| formula | symmetry | functional | shear modulus μ [GPa] | Young's modulus (Y) [GPa] | experiment |
|---|---|---|---|---|---|
| HfMoN | #129 | DFT-r2SCAN | 157 | 395 | - |
| Ti<sub>2</sub>Be<sub>3</sub>Zn | #194 | DFT-r2SCAN | 107 | 250 | - |
| NaCd | #227 | DFT-r2SCAN | 11 | 30 | - |
| ordered Mg<sub>0.75</sub>Zn<sub>0.25</sub>Te | #25 | r2SCAN+rVV10 | 15 | 41 | - |
| Ag2HgGeTe3S | P1 | r2SCAN+rVV10 | 13 | 34 | - |
| MgRh<sub>3</sub> | #44 | DFT-PBEsol | 98 | 255 | - |
| CsLuCdSe3 | Cmcm | r2SCAN+rVV10 | 19 | 47 | - |
| SnSb<sub>2</sub>Te<sub>3</sub> | #164 | r2SCAN+rVV10 | 8 | 22 | - |
| Sc<sub>3</sub>GaN | #221 | DFT-r2SCAN | 95 | 225 | - |
| SrZrNi<sub>2</sub>As<sub>2</sub> | #194 | DFT-r2SCAN | 52 | 133 | - |
| Zr<sub>8</sub>O<sub>3</sub>N | #12 | DFT-r2SCAN | 100 | 251 | - |
| LaNiBN | #129 | DFT-r2SCAN | 61 | 163 | - |
| ordered Mg<sub>0.5</sub>Cd<sub>2.5</sub>PCl<sub>3</sub> | #164 | r2SCAN+rVV10 | 14 | 39 | - |
| mu-Nb<sub>6</sub>Co<sub>7</sub> | - | DFT-r2SCAN | 80 | 213 | - |
| niobium tin carbide MAX phase | #194 | DFT-r2SCAN | 85 | 220 | Young's modulus = 216 GPa (211 MAX phase) |
| WCo<sub>2</sub>B<sub>4</sub> | #71 | DFT-r2SCAN | 202 | 504 | - |